First-principles data

Within PET-OMAD-S (machine-learned potential), AuAg₃Mg₄Sb₄ in P-43m is found to have a transverse elastic wave velocity in the polycrystal of 1.555 km s⁻¹ and an elastic-constant Debye temperature T_D of 185.1 K.